DFT results

formula & case & functional & remark & result \\
\hline
amorphous MoO$_{3}$ surface bearing 4.1 OH groups per square nanometer, a model of the native oxide on Mo metal & reaction Hf(MeCp)2Me2 → Hf(MeCp)2Me* + Me* (Hf(MeCp)2Me2 = dimethylbis(methylcyclopentadienyl)hafnium), 1.46 nm² surface unit cell, gas-phase pressure of 10 Pa & transition-state theory on HSE06-D3(BJ)//r²SCAN+rVV10 & r2SCAN+rVV10 missed its lab check on sticking probabilities; an upper limit; from a constrained structure, not a true saddle; one patch of a glass that a learned potential made; the product can fall back, so it assumes a further step that takes 1 s; with estimated vibrations & log10 of the net turnover frequency in s⁻¹ at 150 °C, neglecting competing reactions -2.8; log10 of the net turnover frequency in s⁻¹ at 250 °C, neglecting competing reactions -2.6; log10 of the net turnover frequency in s⁻¹ at 350 °C, neglecting competing reactions -2.4; log10 of the net turnover frequency in s⁻¹ at 450 °C, neglecting competing reactions -2.4 \\
Si$_{0.5}$Ge$_{0.5}$(100) with OH on the Si end and H on the Ge end of each dimer, placed on alternate sides of the row & reaction MoO2Cl2 → MoO2Cl* + Cl* (opening one of the surface's Si-Ge bonds), 1.22 nm² periodic slab model & optB88-vdW//r²SCAN+rVV10 & not checked against measurements; a structure isn't fully relaxed; its electronic state is in doubt; one random arrangement of the alloy; other bonds change too & ΔE, separated reactants → adsorbed products -0.90 eV \\